When ordered LiSrSc0.5Al0.5N2 (space group P21) is calculated with r2SCAN, the volume is 13.8 Å3/atom.
We ran r2SCAN on Ba4Sr2C9 (space group C2/m) and found that its volume is 19.5 Å3/atom.
We ran r2SCAN on ordered Na0.5Li0.5GdMgSiO4F2 (space group I41/acd) and found that its volume is 11.3 Å3/atom.
When LiCa2Mg12Ni4AlO20 (space group C2/m) is calculated with r2SCAN+U+rVV10, the volume is 9.5 Å3/atom.
When CeZr3C2N2 (space group P63mc) is calculated with r2SCAN, the volume is 13.5 Å3/atom.
We ran r2SCAN+U+rVV10 on Ag3Co3TiO8 (space group P2/m) and found that its volume is 11.0 Å3/atom.
We ran r2SCAN on NaAc3CdO6 (space group R3m) and found that its volume is 17.6 Å3/atom.
We ran r2SCAN on LaMnGe (space group P4/nmm) and found that its volume is 22.9 Å3/atom.
When Mg2CdSe3 (space group Cc) is calculated with r2SCAN+rVV10, the volume is 26.8 Å3/atom.
When AgZnAl (space group P-3m1) is calculated with r2SCAN, the volume is 15.8 Å3/atom.
When BaHfTeSe2 (space group Pnma) is calculated with r2SCAN+rVV10, the volume is 28.9 Å3/atom.
We ran r2SCAN on NiOs15As32 (space group C2/m) and found that its volume is 17.0 Å3/atom.
When Ge10O17 (space group P1) is calculated with r2SCAN, the volume is 11.1 Å3/atom.
When Ca3Ga2Hf2SiO12 (space group I41/acd) is calculated with r2SCAN, the volume is 12.3 Å3/atom.
We ran r2SCAN on NaNdO2 (space group I41/amd) and found that its volume is 15.4 Å3/atom.
When Mg4Re25 (space group I-43m) is calculated with r2SCAN, the volume is 15.2 Å3/atom.